the reactant complex of the gas-phase abstraction YCl3 + CH3 → YCl2 + CH3Cl, doublet by PW6B95-D3(BJ)//ωB97X-D3(BJ) (remark: not checked against measurements) => relative enthalpy ΔH at 298 K (isolated reactants taken as zero) -49.9 kJ/mol
the reactant complex of the gas-phase abstraction Pt(CH3)2(CO)2 + O → Pt(CH2)(CH3)(CO)2 + OH, triplet by PW6B95-D3(BJ)//ωB97X-D3(BJ) (remark: not checked against measurements) => relative enthalpy ΔH at 298 K (isolated reactants taken as zero) -43.8 kJ/mol
an intermediate of the gas-phase protolysis Ti(CH3)2Cp2 + HI → Ti(CH3)2CpI + CpH, singlet, whose only reacting bonds are the old Ti-C and the new H-C by PW6B95-D3(BJ)//ωB97X-D3(BJ) (remark: not checked against measurements) => relative enthalpy ΔH at 298 K (isolated reactants taken as zero) 96.9 kJ/mol
the reactant complex of the gas-phase ligand exchange Al(C2H5)F2 + Zn(C2H5)2 → Al(C2H5)2F + Zn(C2H5)F, singlet by ωB97M-V//ωB97X-D3(BJ) (remark: not checked against measurements) => relative enthalpy ΔH at 298 K (isolated reactants taken as zero) -70.6 kJ/mol
the product complex of the gas-phase ligand exchange GaH2F + AlH3 → GaH3 + AlH2F, singlet by PW6B95-D3(BJ)//ωB97X-D3(BJ) (remark: not checked against measurements) => relative enthalpy ΔH at 298 K (isolated reactants taken as zero) -202.4 kJ/mol
product complex of the gas-phase protolysis Ru(CH2CHCH2)2(cod) + HCl → Ru(CH2CHCH2)(cod)Cl + CH3CHCH2, singlet; cod: 1,5-cyclooctadiene by PW6B95-D3(BJ)//ωB97X-D3(BJ) (remark: not checked against measurements) => relative enthalpy ΔH at 298 K (isolated reactants taken as zero) -74.6 kJ/mol
pre-reactive complex for the protonolysis reaction W(OH)₃F₃ + H₂O → W(OH)₄F₂ + HF in the gas phase, in the singlet electronic state by ωB97M-V//ωB97X-D3(BJ) (remark: not checked against measurements) => relative enthalpy ΔH at 298 K (isolated reactants taken as zero) -38.5 kJ/mol
the reactant complex of the gas-phase protolysis Nb(NH2)2F3 + NH3 → Nb(NH2)3F2 + HF, singlet by ωB97M-V//ωB97X-D3(BJ) (remark: not checked against measurements) => relative enthalpy ΔH at 298 K (isolated reactants taken as zero) -76.7 kJ/mol